DFT results

According to PBEsol, atomic N_ads on the (110) face of nickel monoaluminide (Pm-3m) (unreconstructed, with the step along [1-11], on the vicinal (5 4 -1) surface with terraces 10.5 Å wide, one N per 9.9 Å of step, with N in the terrace's middle, bonded to 2 Al of the terrace and 2 Ni of the terrace) has a vertical distance above the unrelaxed terrace plane of 0.30 Å and a shortest nitrogen-aluminum distance of 1.80 Å.